DFT results

We ran PBEsol on SrPbBiTaO6 [Cm] and found that its total energy minus that of the Amm2 configuration in which 100% of pairs are unlike is -38.03 meV/atom.